First-principles data

When TbCuP₂ [I4̄m2, no. 119] is calculated with PBEsol, the density is 6.935 g/cm³, the mean distance to the nearest neighbour is 2.412 Å, the lattice constant a is 3.819 Å, the lattice constant c is 9.339 Å and the mean distance from the Tb site to its 12 nearest neighbours is 2.953 Å.